Q: What does PBEsol give for polar orthorhombic (Pca21) ZrO2 with Y on 6.25% of the cation sites and compensating vacancies on 1.56% of the O sites ((001) film at 0% biaxial strain, one quasi-random Zr30Y2O63 cell, single domain, axis 1 the long one and 3 along the polarization as counted from fluorite) (remark: not checked against measurements)?
A: The piezoelectric coefficient e<sub>33</sub> is -1.39 C m⁻², the piezoelectric coefficient e<sub>31</sub> is -1.14 C m⁻², the piezoelectric coefficient e<sub>32</sub> is -1.64 C m⁻², the piezoelectric coefficient e<sub>15</sub> is -0.18 C m⁻² and the piezoelectric coefficient e<sub>24</sub> is 0.75 C m⁻².

Task: estimate the r2SCAN+rVV10 with HSE06 band edges result for a Bi dopant on a W site in 2H-WS<sub>2</sub> (remark: not converged with the cell's size; spin-orbit coupling matters here, and is left out; a lower state may be missing; this method missed its lab check).
Answer: (0/-1) level relative to the valence band maximum 0.35 eV and (0/-1) level's depth below the conduction band minimum 1.23 eV